Compound	Symmetry	Case	Functional	Result
Sc₂Pt₄AlGe (scandium platinum aluminum germanide)	Amm2	-	HISS	density of states within about 0.4 eV of the Fermi level 0.212 states/eV per atom
Ta₂WMoS₈ (tantalum tungsten molybdenum sulfide)	P3m1	S_W⁰ center, simulation box of 48 atoms	rVV10	density of states within about 0.4 eV of the Fermi level 0.434 states/eV per atom
Mg6GaSn	P4/mmm	neutral Ga-on-Mg antisite (next to 8 Mg and 4 Sn), 32-atom cell	r²SCAN	density of states within about 0.4 eV of the Fermi level 0.353 states/eV per atom
Pb₂VO₄ (lead vanadium oxide)	I4/mmm	-	r2SCAN+rVV10	density of states within about 0.4 eV of the Fermi level 0.240 states/eV per atom; spin polarisation near the Fermi level 97.78 %; largest spin moment on one atom 0.916 μB